* Co$_{2}$PdSe$_{4}$ (P1, triclinic), Cm ordering: HSEsol DOS near E$_{F}$ (about ±0.4 eV) 0.278 states/eV per atom
* TaPtSi (Pnma), +1.5% biaxial strain in the (001) plane: r²SCAN DOS near E$_{F}$ (about ±0.4 eV) 0.474 states/eV per atom, E(ε) − E(0) 7.311 meV per atom, half-trace of the in-plane stress tensor (compression negative) 5.174 GPa